Computed values

Q: What does r²SCAN+rVV10 give for the etch step *MoF5 + *F → MoF6(g) (the Mo is an adatom, and takes F from the terrace) on Mo(110) at a terrace loading of 8.0 F/nm² (1.12 nm² slab cell) (remark: the saddle may be that of another motion)?
A: The transition-state Bader charge of the reacting F atom is -0.69 e.